Computed values

reduced-density amorphous InGaZnO₄ (ρ = 4.75 g cm⁻³), In atom (neighbours O at 2.03, 2.04, 2.11 and 2.12 Å; nearest metal Ga at 3.39 Å; 3.14 Å from the defect) at interstitial H (charge 0; as H on metal; nearest metals Zn at 1.8 Å, Zn at 1.8 Å, In at 2.7 Å, Ga at 2.9 Å and In at 3.1 Å) | r2SCAN (remark: a learned potential made the glass; the structure isn't a minimum in HSE06; this method's Ga and In couplings were 30 to 70% too small in two measured radicals; the isotropic part lacks core polarization; this form is never the stable one in HSE06) | isotropic ¹¹⁵In hyperfine coupling -44.8 MHz | principal ¹¹⁵In hyperfine value (smallest in size) -44.3 MHz | principal ¹¹⁵In hyperfine value (middle in size) -44.6 MHz | principal ¹¹⁵In hyperfine value (largest in size) -45.4 MHz